First-principles data

compound & space group & method & DOS within ~0.4 eV of E$_{F}$ [states/eV per atom] \\
\hline
TaWS2Se2 & P3m1 & vdW-DF-cx & 0.362 \\